SrTiN2 (P4/nmm, tetragonal) by Boltzmann equation in r²SCAN -> fractional contribution of intermode tunnelling to κ_ph at T = 300 K from the phonon Boltzmann equation in r2SCAN 1.78 %, κ_L anisotropy (max/min) at 300 K from the r²SCAN phonon BTE 1.17, lattice thermal conductivity along the least conductive direction at 300 K (BTE, r2SCAN) 9.65 W/mK, r2SCAN BTE mode-averaged phonon linewidth normalized by frequency at 300 K 1.51 %, κ_l,avg (300 K, phonon BTE, r2SCAN) 10.77 W/mK
AgCd2AlSe4 (I-42m) by Boltzmann equation in r²SCAN -> fractional contribution of intermode tunnelling to κ_ph at T = 300 K from the phonon Boltzmann equation in r2SCAN 4.85 %, κ_L anisotropy (max/min) at 300 K from the r²SCAN phonon BTE 1.00, lattice thermal conductivity along the least conductive direction at 300 K (BTE, r2SCAN) 1.93 W/mK, r2SCAN BTE mode-averaged phonon linewidth normalized by frequency at 300 K 3.46 %, average lattice thermal conductivity at 300 K (r2SCAN) 1.94 W/mK
Sn2WO5 (P21/c) by Boltzmann equation in r²SCAN+rVV10 -> fractional contribution of intermode tunnelling to κ_ph at T = 300 K from the phonon Boltzmann equation in r2SCAN 28.19 %, mean relative phonon linewidth at 300 K (dispersion-corrected r2SCAN) 3.5 %
LiZnPO4 (Pna21) by Boltzmann equation in r²SCAN -> fractional contribution of intermode tunnelling to κ_ph at T = 300 K from the phonon Boltzmann equation in r2SCAN 3.18 %, κ_L anisotropy (max/min) at 300 K from the r²SCAN phonon BTE 1.32, lowest directional κ_L at 300 K (r2SCAN) 6.28 W/mK, r2SCAN BTE mode-averaged phonon linewidth normalized by frequency at 300 K 1.82 %, κ_l,avg (300 K, phonon BTE, r2SCAN) 7.37 W/mK
Cu2InAlTeS3 (P1, triclinic) by Boltzmann equation in r²SCAN -> fractional contribution of intermode tunnelling to κ_ph at T = 300 K from the phonon Boltzmann equation in r2SCAN 1.97 %, κ_L anisotropy (max/min) at 300 K from the r²SCAN phonon BTE 1.17, lattice thermal conductivity along the least conductive direction at 300 K (BTE, r2SCAN) 4.66 W/mK, r2SCAN BTE mode-averaged phonon linewidth normalized by frequency at 300 K 3.82 %, κ_l,avg (300 K, phonon BTE, r2SCAN) 5.04 W/mK
Ag2InGaTe2Se2 (C2, monoclinic) by Boltzmann equation in r²SCAN -> fractional contribution of intermode tunnelling to κ_ph at T = 300 K from the phonon Boltzmann equation in r2SCAN 13.85 %, κ_L anisotropy (max/min) at 300 K from the r²SCAN phonon BTE 1.37, lattice thermal conductivity along the least conductive direction at 300 K (BTE, r2SCAN) 0.62 W/mK, r2SCAN BTE mode-averaged phonon linewidth normalized by frequency at 300 K 6.05 %, average lattice thermal conductivity at 300 K (r2SCAN) 0.70 W/mK
Zn2MoO4(SeO3) (P2_1, monoclinic) by Boltzmann equation in r²SCAN -> fractional contribution of intermode tunnelling to κ_ph at T = 300 K from the phonon Boltzmann equation in r2SCAN 32.79 %, κ_L,max/κ_L,min (r2SCAN, 300 K) 1.32, lowest directional κ_L at 300 K (r2SCAN) 1.07 W/mK, r2SCAN average phonon linewidth-to-frequency ratio at 300 K 5.0 %, κ_l,avg (300 K, phonon BTE, r2SCAN) 1.19 W/mK
BaY2F8 (C2/m, monoclinic) by Boltzmann equation in r²SCAN -> fractional contribution of intermode tunnelling to κ_ph at T = 300 K from the phonon Boltzmann equation in r2SCAN 16.00 %, κ_L anisotropy (max/min) at 300 K from the r²SCAN phonon BTE 1.36, lattice thermal conductivity along the least conductive direction at 300 K (BTE, r2SCAN) 2.49 W/mK, r2SCAN BTE mode-averaged phonon linewidth normalized by frequency at 300 K 3.50 %, average lattice thermal conductivity at 300 K (r2SCAN) 2.85 W/mK; vs measured: thermal conductivity = 3.5 W/(m K) (monoclinic, 300 K)
SiS2 (P2_1/c, monoclinic) by Boltzmann equation in r²SCAN+rVV10 -> fractional contribution of intermode tunnelling to κ_ph at T = 300 K from the phonon Boltzmann equation in r2SCAN 8.64 %, κ_L anisotropy (max/min) at 300 K from the r²SCAN phonon BTE 3.39, smallest principal value of the lattice thermal conductivity tensor at 300 K from r²SCAN with van der Waals interactions 0.866 W/mK, mean relative phonon linewidth at 300 K (dispersion-corrected r2SCAN) 1.3 %, κ_l,avg (300 K, phonon BTE, r2SCAN) 2.10 W/mK
Zn2TeSe (R3m, rhombohedral) by Boltzmann equation in r²SCAN+rVV10 -> fractional contribution of intermode tunnelling to κ_ph at T = 300 K from the phonon Boltzmann equation in r2SCAN 1.00 %, κ_L anisotropy (max/min) at 300 K from the r²SCAN phonon BTE 1.07, lattice thermal conductivity along the least conductive direction at 300 K (BTE, r2SCAN) 11.51 W/mK, r2SCAN BTE mode-averaged phonon linewidth normalized by frequency at 300 K 1.10 %, r²SCAN+rVV10 κ_l,avg at T = 300 K 12.0 W/mK
orthorhombic GeS by Boltzmann equation in r²SCAN+rVV10 -> fractional contribution of intermode tunnelling to κ_ph at T = 300 K from the phonon Boltzmann equation in r2SCAN 3.41 %, maximum-to-minimum directional phonon thermal conductivity ratio at 300 K from vdW-corrected r²SCAN 5.79, lattice thermal conductivity along the least conductive direction at 300 K (BTE, r2SCAN) 1.90 W/mK, mean relative phonon linewidth at 300 K (dispersion-corrected r2SCAN) 1.2 %, κ_l,avg (300 K, phonon BTE, r2SCAN) 5.73 W/mK; vs measured: thermal conductivity = 2 W/(m K) (single crystal, 298 K, approximate)
SrP (P-62m) by Boltzmann equation in r²SCAN -> fractional contribution of intermode tunnelling to κ_ph at T = 300 K from the phonon Boltzmann equation in r2SCAN 3.38 %, κ_L anisotropy (max/min) at 300 K from the r²SCAN phonon BTE 1.09, lattice thermal conductivity along the least conductive direction at 300 K (BTE, r2SCAN) 5.10 W/mK, r2SCAN BTE mode-averaged phonon linewidth normalized by frequency at 300 K 1.49 %, κ_l,avg (300 K, phonon BTE, r2SCAN) 5.25 W/mK